Simulation summary

vdW-DF-C09 predicts that Ba3Zn2P4 [C2/m] has a V/N of 25 Å³ per atom.
r²SCAN gives Mg4Ag2Au4InHg [P2/m] a V/N of 18 Å³ per atom.
MACE-MPA-0 (machine-learned potential) gives BaCu2InSe3S [Cm] a V/N of 26 Å³ per atom.
GGA-PBEsol gives Fe8Co [I4/mmm] a V/N of 11 Å³ per atom.
MACE-MPA-0 (machine-learned potential) predicts that MnReAu2Ga4 [C2/m] has a V/N of 16 Å³ per atom.
GGA-PBEsol gives Pd3AuCu4Sn4 [I4mm] a V/N of 17 Å³ per atom.
GGA-PBEsol predicts that Ba4Ir2O9 [P-3m1] has a V/N of 16 Å³ per atom.
r²SCAN predicts that Ba2ZnAsSb [P21/m] has a V/N of 35 Å³ per atom.